DFT results

* Mn-doped Ge (Fd-3m, 6.8×10²⁰ cm⁻³, 1.56 at.% substitutional Mn), periodic dopants in charge state q = 0, undoped lattice parameters from r2SCAN: r2SCAN (remark: not checked against measurements) calculated band gap change due to dopant-induced lattice strain alone -0.005 eV